Simulation summary

Crystal; Symmetry; System; expt.; Functional; Remark; Result
Cu2Sb-type MnAlGe; P4/nmm; uniaxial strain ∥ [100]: +0.5%; unstrained MnAlGe (Cu2Sb type, P4/nmm): ordered moment 1.7 μB (for Mn, M(I) site); DFT-LDA; -; "density of states within about 0.2 eV of the Fermi level 0.618 states/eV per atom; spin polarisation near the Fermi level -21.22 %; largest spin moment on one atom 2.118 μB"
tetragonal MgAu8; I4/mmm; -; -; DFT-LDA; -; density of states within about 0.2 eV of the Fermi level 0.331 states/eV per atom
VGe2; I4/mmm; -; -; HSE; -; "density of states within about 0.2 eV of the Fermi level 0.319 states/eV per atom; mean Fermi velocity 6.535 10⁵ m/s; shear modulus (Hill average) 119.8 GPa; Young's modulus (Hill average) 285.9 GPa; elastic constant C11 246.9 GPa; elastic constant C12 135.9 GPa"
cubic PtAg3; Pm-3m; P = 8 GPa; -; r²SCAN; doubtful: the k-mesh, or the interpolation on it, may be too coarse; "density of states within about 0.2 eV of the Fermi level 0.258 states/eV per atom; mean Fermi velocity 9.316 10⁵ m/s"